r2SCAN with HSE06 band edges predicts that an interstitial Ta atom (Ta_{i}) in alpha-quartz germanium dioxide in P3121, trigonal (under the most favourable growth conditions for the dopant, Δμ_Ta = -4.21 eV relative to the elemental phase) (remark: a lower state may be missing; an unsure finite-size correction; not checked against measurements) has a defect formation energy at the valence band maximum (q = +5) of -8.36 eV and a defect formation energy at the valence band maximum (q = +2) of -2.90 eV.
PBEsol predicts that the band of the Si-H stretch of SiH bonded to three Si (one mode per cell) at the reacting site before the step SiH2Cl* → SiH* + HCl(g) (at two bonded surface atoms (Ge-SiH2Cl and Ge-H)) on H-terminated Si(110) (apart from the reaction site) (slab model with a cell area of 1.3 nm²) has a band position (harmonic approximation) of 2052 cm-1.
ωB97M-V//ωB97X-D3(BJ) predicts that the gas-phase dissociation SiF3(OMe)⁻ → SiF3⁻ + OCH3 (remark: not checked against measurements; the ion is at best metastable) has a dissociation energy at 0 K of 2.08 eV.
PBEsol + Boltzmann transport with a constant mean free path predicts that rhodium tin boride (Rh6Sn4B) in P63/mmc, hexagonal (r²SCAN geometry) (remark: the same calculation in r2SCAN missed its lab check; so anisotropic that a polycrystal's value can lie far from the mean) has an apparent Hall density at T = 295 K based on the magnitude of the average R_H of 0.977 ×10²² cm⁻³ and a Hall mobility per nm of mean free path at 295 K of 1.83 cm2/V·s.
r²SCAN predicts that a Ga atom (bonded to 4 O; 3.66 Å from the defect) at interstitial H (charge -1; as a hydroxyl; nearest metals In at 2.6 Å, Ga at 2.6 Å, Ga at 3.1 Å, In at 3.3 Å and Ga at 3.4 Å) in low-density a-InGaZnO4 model with ρ = 5.53 g·cm⁻³ (remark: not checked against measurements; a learned potential made the glass; metals trap two of the electrons, and in HSE06 such forms are almost never as stable as charge +1; without the cell's charged background, about 0.2 eV higher per unit of positive charge; with the core hole its sign may differ) has an initial-state gallium 1s core-electron binding energy minus its mean value in the film without defects of 0.33 eV and a change in the atom's initial-state Ga 1s binding energy on introducing the defect of -0.01 eV.
PBEsol on rescaled r2SCAN geometries gives a freestanding (111) thin film (t = 0.4 nm) of zirconium nitride (ZrN) in Fm-3m, cubic (3 atomic planes thick, zirconium outermost on each side) a g(E_F), electronic density of states per atom at the Fermi level of 0.979 states/(eV atom).
r2SCAN on r2SCAN+rVV10 geometries predicts that free-standing rs-AlN(100) (bulk space group Fm-3m, thickness of 5 cation layers) (without adsorbed species) (remark: not checked against measurements) has a specific surface energy (mean of both faces) of 1.54 J m-2, an energy referenced to the bulk hexagonal wurtzite (P63mc) crystal of 643.4 meV per cation, an energy of the crystal that it was cut from relative to the bulk wurtzite (P63mc) phase of 331.0 meV per cation and an absolute electrostatic potential energy difference between the vacuum regions on either side of the slab of 0.00 eV.
r2SCAN+rVV10 on r2SCAN geometries predicts that one impact of a neutral 56 eV Ar atom on graphite(0001) (incident along the normal, aimed at a point 0.1 Å from the highest C atom, on a line that passes 0.10 Å from C at the top and 1.36 Å from C at the top, slab at 0 K, at the moment of the greatest force on the projectile) (remark: not checked against measurements; one trajectory, not a mean) has a relative potential energy (reference: substrate at rest, projectile far from the surface) of 23.89 eV.
a collision-limit estimate on CCSD(T)//PBE0-D3(BJ) with Lindemann falloff predicts that the gas-phase reaction CH3C(CH3)2CH3 → CH3C(CH2)(CH3)CH3 + H (remark: not checked against measurements) has a log10 of an upper bound on the rate constant in s⁻¹ at 300 °C, in 100 Pa of N2 of -20.5.
r2SCAN molecular dynamics gives one impact of a neutral 4 eV Xe atom on bare Pt(111) (incident at 45° from the normal, on a line that passes 1.08 Å from Pt at the top and 1.87 Å from Pt at the top, slab at 0 K, depths below the host's highest atom, negative above it) (remark: one trajectory, not a mean) a kinetic energy (KE) of the substrate atoms at a simulation time of 431.1 fs of 0.58 eV.
harmonic transition-state theory on r2SCAN+rVV10//rev-vdW-DF2 predicts that the reaction SiI3CH3* → SiI2CH3* + I* on Si-terminated Mo3Si(110) (remark: the same calculation in rev-vdW-DF2 missed its lab check on barriers) has a log10(k_1/s⁻¹), forward step, T = 200 °C of 11.0, a log10(k_1/s⁻¹), forward step, T = 300 °C of 11.3, a log10(k_1/s⁻¹), forward step, T = 400 °C of 11.5, a log10 of the backward rate constant in site⁻¹ s⁻¹ at 300 °C and unit coverages of 6.0 and a log10 of the reaction probability per gas-surface collision at 300 °C of 0.0.
r²SCAN gives the disordered A1 (fcc) phase of Cu0.75Ag0.25 a mean Bader charge on silver atoms of -0.12 e and a mean Bader charge on copper atoms of 0.04 e.
B3LYP-D4/C-PCM gives the second intermediate in the aqueous cleavage of the Si-Si bond of Si(SiH3)2(OH)-SiH3 (a cluster model of silicon) by HF (4 further explicit waters, etchant at 1 mol/L, associative path; at this point: with the bond broken and a new group on the center) a Si–Si(leaving group) distance of 4.149 Å, a new-bond length d(Si–F) of 1.657 Å and an angle of the new bond relative to the bond to the leaving group of 103 deg.
PBEsol on rescaled r2SCAN geometries gives a freestanding (100) thin film (t = 1.95 nm) of IrAl intermetallic in Pm-3m, cubic (13 atomic planes thick, aluminum outermost on each side) (remark: this method missed its lab check on elements' work functions; the relaxation wasn't fully converged) a workfunction ϕ of 4.33 eV.
LDA gives a 3-layer stack of MoS2 in AbA BcB CaC stacking (sites lettered from the bottom, anions in capitals, in an applied vertical field D/ε0, positive upward, atoms held fixed, steps are vacuum above minus below, without the applied field's own drop) (remark: not checked against measurements) a ΔV at D/ε_0 = 2 V/nm of 2951.8 mV.
PBEsol on r2SCAN geometries predicts that Ru_Au at the unstable stacking fault along the 1/6[11-2] slip path on (111) in gold (Au) in Fm-3m, cubic (remark: not checked against measurements; this method finds another magnetic state) has a ΔE_seg (site adjacent to the fault plane, nearest position, negative = segregation favored) of 0.178 eV and an E_seg at the most stable site near the fault, negative for binding of 0.014 eV.